Simulation summary

We ran Boltzmann equation in r2SCAN+rVV10, with S's mass set to 127.6 on MgBeTeS [R3m] (temperature: 300, mass of: S, mass: 127.6) and found that its average lattice thermal conductivity at 300 K (BTE, r2SCAN) with the atomic mass of one element changed is 30.37 W m⁻¹ K⁻¹, its maximum directional κL at 300 K from the r2SCAN phonon Boltzmann transport equation with one element's mass modified is 34.31 W m⁻¹ K⁻¹, its lattice thermal conductivity along the least conductive direction at 300 K (BTE, r2SCAN, one element's atomic mass modified) is 22.49 W m⁻¹ K⁻¹, its ratio of κph along the most conductive direction to that along the least conductive at 300 K with one element assigned a different mass (Boltzmann transport, r²SCAN meta-GGA) is 1.53, its r2SCAN BTE isotope-pure κph at T = 300 K, averaged over directions, with one element assigned a different mass is 34.55 W m⁻¹ K⁻¹ and its mean relative phonon linewidth at 300 K (BTE, r2SCAN, one element's mass changed) is 0.44 %.
When Ca5Bi2O5 [P4/mmm] is calculated with DFT-r2SCAN, the polarization contrast in reflectance at 633 nm is 58 points.
When BaLaSiN3 [Cmce] is calculated with DFT-r2SCAN, the volume per atom is 15.9 Å³/atom.
When Sr3WO6 [I41] (no spin) is calculated with r2SCAN+U, the volumetric mass density is 6.27 g/cm3.
When LiLa3Y3Al3Se14 [P3] is calculated with r2SCAN+rVV10, the magnetic moment is 0.00 Bohr magnetons per atom.
We ran DFT-r2SCAN on YTcB2 [Pnma] (temperature: 300) and found that its four-phonon scattering rate of heat-carrying phonons normalized to their total rate at 300 K (Boltzmann equation, r2SCAN functional) is 2.8 % and its phonon mean-free-path at a normalised accumulated thermal conductivity of 0.5 at 300 K (Peierls–Boltzmann equation, r²SCAN) is 104.5 nm.
When the (001) Re2OsIr surface [Pmm2] is calculated with DFT-r2SCAN, the surface energy is 3.20 J m⁻².
We ran r2SCAN+rVV10 on the (101) Zn2AuGaTe4 surface [I-42m] (remark: perhaps lowered by a distortion) and found that its surface energy is 0.45 J m⁻².
When ordered ZnHf0.5Ti0.5N2 [Pc] is calculated with DD-RSH-CAM with spin-orbit coupling, the theoretical band gap Eg is 4.17 eV.
We ran r2SCAN+rVV10 on La3Mg2P2Se2 [R-3m] and found that its ΔEf is -1.65 eV atom⁻¹.
We ran r2SCAN+rVV10 on La2Ac4O6Te3 [Fmmm] and found that its bulk modulus is 70 GPa.
When indium nitride [Pnma] is calculated with r2SCAN with the gap of HSE06, with independent particles, the film k at 193 nm is 1.20 and the film n at 193 nm is 2.05.
When thorium dodecaboride [Fm-3m] is calculated with DFT-r2SCAN, the theoretical band gap Eg is 0.00 eV.
We ran r2SCAN+rVV10 on Pb4TeF6 [R-3m] and found that its bulk modulus is 68 GPa.
We ran DFT-r2SCAN on CaRu2H6 [Pnma] (temperature: 300) and found that its phonon thermal conductivity along the c axis at 300 K from r2SCAN Boltzmann transport calculations is 5.35 W m⁻¹ K⁻¹.
When ScMgAg2 [Fm-3m] is calculated with DFT-r2SCAN, the electrical resistivity at 300 K is 13.8 uOhm cm.